RPBE run on CoSi2 in Fm-3m, interstitial Mo next to a vacancy of Co, in a hole beside the vacant site (remark: not checked against measurements) finished: formation energy relative to that of off-center Mo on Co's site = -0.33 eV, E_f − E_f,min for Mo sites, Co-rich limit bounded by zero native defect formation energy = 1.20 eV, E_f − E_f,min for Mo sites, Si-rich limit bounded by zero native defect formation energy = 0.29 eV, formation energy relative to the most stable Mo site, at the midpoint of the chemical potential range = 0.75 eV